- Cu2HgGeSSe3(0 1 0) slab in No. 8, 4.0 Å film: DFT (LDA) CBM depth below vacuum 4.79 eV